Simulation summary

Zr3PtC in Cmcm by Boltzmann equation in r2SCAN (remark: without scattering by electrons; metallic, and in good metals electrons carry most of the heat; the lattice part leaves out scattering by electrons, so may be too high) -> ratio of κ_L in the most conductive direction to that in the least conductive at room temperature (Boltzmann transport, r²SCAN) 1.63, smallest eigenvalue of the κ_L tensor at room temperature (r2SCAN-BTE) 4.25 W/m-K, average lattice thermal conductivity at room temperature (r2SCAN) 5.6 W/m-K
Ca2V3O8 in C2/m by r²SCAN -> shear modulus of elasticity 56 GPa, tensile modulus 147 GPa
HoZnIn5 in P4/mmm by r2SCAN+rVV10 -> bulk modulus B_0 59 GPa
Ba5Mo2N7 in P-1 by r²SCAN -> density ρ 5.68 g cm⁻³, signed distance to the hull of all other phases (positive above) -6 meV atom⁻¹, crystal binding energy relative to isolated atoms 4.99 eV atom⁻¹
V4CN in C2/m by r²SCAN -> magnetic moment per atom 0.00 μ_B/atom
Fe2Rh5Si in Pbam by r²SCAN -> volume per atom 13.3 Å³ per atom
CdPb2Sb2 in R-3m by r2SCAN+rVV10 -> magnetic moment per atom 0.00 μ_B/atom
AuAl in P21/m by GGA-PBEsol -> bulk modulus B_0 120 GPa
Sc2Cu2P3 in C2/m by r2SCAN, from the Fermi surface -> mean plasma frequency 1.26 eV
Y4MgAg3 in Pmmm by anisotropic Eliashberg theory in r2SCAN -> anisotropic Eliashberg Tc with the r2SCAN functional (incl. SOC correction, if any) 0.7 K
HfSnTe3 in Pnma by r2SCAN+rVV10 -> density ρ 6.88 g cm⁻³, signed distance to the hull of all other phases (positive above) 21 meV atom⁻¹, crystal binding energy relative to isolated atoms 4.21 eV atom⁻¹
Ag2In2SeS3 in C2 by r²SCAN -> bulk modulus B_0 56 GPa
CaZrV2O8 in I-4m2 by DD-r2SCANH with spin-orbit coupling -> minimum direct energy gap less the fundamental gap with the dielectric-dependent hybrid DD-r²SCANH 0.00 eV
Sm4IrTl in F-43m by r²SCAN -> phonon-limited resistivity at room temperature along the most conductive direction (r2SCAN) 232.96 μΩ-cm, ratio of the largest to the smallest principal resistivity calculated with r2SCAN 1.00, r2SCAN electron-phonon resistivity at 77 K in the Ziman approximation 51.38 μΩ-cm, phonon-limited (1/ρ)(dρ/dT) at room temperature from r2SCAN 0.341 % per K, Drude momentum relaxation time at room temperature calculated with r²SCAN 7.2 fs, ħω_p (r²SCAN) 1.71 eV
Ta4GaC2 in Cmcm by r²SCAN -> volume per atom 13.7 Å³ per atom
BaSm5Al3Si9ON20 in P1 by HSE (remark: 4f levels left out) -> calculated energy band gap 4.06 eV
CaAg2Te2 in P-3m1 by r²SCAN -> heat of formation -0.82 eV atom⁻¹
L10 MnGa in P4/mmm by r²SCAN -> density ρ 7.31 g cm⁻³, signed distance to the hull of all other phases (positive above) -52 meV atom⁻¹, crystal binding energy relative to isolated atoms 3.27 eV atom⁻¹, density of states at the Fermi level 0.33 per eV per atom
CaBi4O9 in P2/c by r2SCAN+rVV10 -> shear modulus of elasticity 43 GPa, tensile modulus 109 GPa
PdPb2 in I4/mcm by r2SCAN+rVV10 -> plasma frequency along the a axis 5.80 eV, plasma energy along the b direction 5.80 eV, c-axis plasma frequency 5.49 eV, maximum plasma frequency over all directions 5.80 eV
CuGa3As2Se2 in P-4m2 by Boltzmann equation in r2SCAN+rVV10 -> Wigner coherence term as a fraction of the total lattice thermal conductivity at room temperature (r2SCAN, Boltzmann transport) 0.99 %, ratio of κ_L in the most conductive direction to that in the least conductive at room temperature (Boltzmann transport, r²SCAN) 1.54, smallest eigenvalue of the κ_L tensor at room temperature (r2SCAN-BTE) 8.46 W/m-K, average phonon broadening relative to mode frequency at room temperature from the BTE with the r2SCAN functional 1.27 %, isotropic average of the lattice thermal conductivity tensor at room temperature (Boltzmann transport, r2SCAN meta-GGA) 11.50 W/m-K
Cu2ZnSiSe2S2 in P1 by HSE -> volume per atom 19.9 Å³ per atom
Li3ZnNb4O12 in P1 by r²SCAN -> shear modulus of elasticity 85 GPa, tensile modulus 215 GPa
YAuO3 in Pbcm, (100)-oriented surface by r²SCAN -> ionization potential 5.53 eV